Computed values

We ran r²SCAN+D3(BJ) on monoclinic Pt₂Zr₂S₆TeSe in Cm and found that its energy of mixing from ZrPtS3Te and ZrPtS3Se in the P3m1 structure is -1.136 meV/atom.
We ran r2SCAN on a film, in (112̄0) orientation, of PtY₂As₂ (about 8 Å thick (on the ordered crystal's own axes), with Pd for the outermost Pt) and found that its electron affinity is 3.56 eV.
When the Zr_Ta defect in orthorhombic Nb₂TaGe₆ in C222 (1 in 4) is calculated with optPBE-vdW (remark: doubtful: it includes the strain energy of another functional's geometry), the substitution energy is -1.06 eV.
We ran PBEsol on cubic Cu₃AsS₄ in P4̄3m and found that its lattice constant a is 5.226 Å.
When tetragonal SrSiAs₂ in I4̄2d is calculated with r²SCAN-L, the volume is 25.4 Å³ per atom.
We ran WC on the (100) orthorhombic ordered PbSe₀.₅Te₀.₅ surface in Pmn2₁ (4.5 Å film) (remark: doubtful: it includes the strain energy of another functional's geometry) and found that its surface energy is 0.26 J/m².
When Re2SSe3 in P-1 is calculated with r²SCAN+D3(BJ), the formation energy is -0.55 eV per atom.
When the (101̄0) rhombohedral SnIn₅ surface in R32 (4.9 Å film) is calculated with HSE06, the work function is 4.14 eV.
We ran HSE06 on tetragonal Al₅Pd₄Co in P4/mmm and found that its net magnetic moment is 0.15 μB per atom.
When the (11-20) surface of TiIr2RhAl4 in R-3m (10.7 Å film) is calculated with PET-OMat-S (machine-learned potential) (remark: not the ground state), the surface energy is 1.42 J/m².
We ran r2SCAN on monoclinic Cu₂AgCo₉ in C2/m and found that its density of states within about 0.4 eV of the Fermi level is 0.785 states/eV per atom, its spin polarisation near the Fermi level is -66.41 % and its largest spin moment on one atom is 2.012 μB.
When Al2GeTe in I-42d is calculated with SCAN, the hole mass (harmonic mean over directions) is 0.218 m_e.
We ran PBEsol on the Bᵢ⁰ defect in trigonal Cu₃NiSr₂Si₂ in P3m1 (32-atom cell, from the pure elements) and found that its formation energy is 1.45 eV.
We ran r2SCAN on the (101̄0) trigonal In₄Cu₅Ni₃ surface in P3̄m1 (3.7 Å film) and found that its surface energy is 1.23 J/m².
When cubic CuBe₃S₄ in P4̄3m is calculated with PBEsol, the density of states within about 0.4 eV of the Fermi level is 0.506 states/eV per atom, the shear modulus (Hill average) is 24.96 GPa, the Young's modulus (Hill average) is 68.87 GPa, the highest zone-centre vibration of the computed cell is 575.7 cm⁻¹, the energy of mixing from BeS and CuS in the F-43m structure is 75.09 meV/atom and the Poisson's ratio (Hill average) is 0.379.
When the (110) monoclinic Ga₂Zn₂Au₅ surface in C2/m (7.8 Å film) is calculated with PBEsol, the density of states within about 0.2 eV of the Fermi level is 0.324 states/eV per atom.
We ran r2SCAN on the Al_Sn defect (site 1 of 3) in trigonal ordered Sn₀.₁₈₇₅Ge₀.₆₈₇₅Si₀.₁₂₅ in P3m1 (1 in 9) (remark: doubtful: the k-mesh, or the interpolation on it, may be too coarse) and found that its mean distance from the doped site to its 4 nearest neighbours is 2.448 Å.
We ran HSE06 on the (100) tetragonal Ga₂Nb₂Hf surface in P4/mbm (14.0 Å film) (remark: doubtful: it includes the strain energy of another functional's geometry) and found that its surface energy is 2.69 J/m².
When the (110) cubic GaCoRuGe surface in F4̄3m (6.2 Å film) is calculated with SevenNet-0 (machine-learned potential), the surface energy is 1.07 J/m².
When rhombohedral VTi₇CN₇ in R3m is calculated with HISS, the density of states within about 0.4 eV of the Fermi level is 0.320 states/eV per atom.
When the Zr_La defect in hexagonal Zn₂Ag₃La in P6₃/mmc (1 in 6) is calculated with r2SCAN, the density of states within about 0.4 eV of the Fermi level is 0.444 states/eV per atom.
When Tl2HfCl4Br2 in C2/m is calculated with PBEsol, the volume is 28.7 Å³ per atom.
We ran PBEsol+D3 on the (010) monoclinic ordered Bi₂S₂.₅Se₀.₅ surface in C2/m (4.0 Å film) and found that its ionization potential is 5.31 eV.
We ran r2SCAN on the Nb_Hf defect in hexagonal Rh₃HfGe₂ in P6₃/mmc (1 in 6) and found that its substitution energy is 1.47 eV.